{"compound": "HfZrO4", "space_group": "Pc, no. 7", "system": "tungsten substituting for hafnium adjacent to carbon substituting for oxygen (W(Hf)–C(O)), polar orthorhombic phase, Hf and Zr in alternate (001) planes, charge -1, spin 1/2, on the O site with 1 Hf and 2 Zr at a mean 2.11 Å, about C1 symmetry, nucleus: Zr with 6 O at 2.10 to 2.28 Å and 1 C at 2.15 Å, 3.53 Å from the atom with the most spin", "method": "PBEsol on HSE06 geometries", "remark": "not checked against measurements", "⁹¹Zr quadrupole coupling constant CQ [MHz]": -24.1}
{"compound": "monoclinic ZrO2", "system": "fluorine substituting for oxygen adjacent to chlorine substituting for oxygen (F(O)–Cl(O)), charge -1, spin 1/2, on the O site with 3 Zr at a mean 2.09 Å and the O site with 3 Zr at a mean 2.09 Å, about C1 symmetry, nucleus: Zr with 7 O at 2.06 to 2.29 Å, 3.26 Å from the atom with the most spin", "method": "r²SCAN on HSE06 geometries", "remark": "not checked against measurements; this charge is never the stable one", "⁹¹Zr quadrupole coupling constant CQ [MHz]": -20.7}